Simulation summary

Task: estimate the DFT (PBEsol) result for Hg₄STe₄Zn (Imm2, #44).
Answer: G_VRH 15.00 GPa, VRH-averaged elastic modulus E 40.63 GPa, Poisson's ratio from the Hill-averaged bulk and shear moduli 0.354, isotropic aggregate V_P 2.969 km s⁻¹, aggregate shear-wave velocity V_S 1.411 km s⁻¹ and Debye temperature from elastic constants 150.3 K

Q: What does HSE06 hybrid DFT give for ScGaAlN3 (Imm2) (at 5 GPa)?
A: The calculated band-gap energy is 3.0 eV.